When Sr2MgWO6 in I4/m is calculated with DFT (r2SCAN), the magnetic moment is 0.00 μ_B/atom.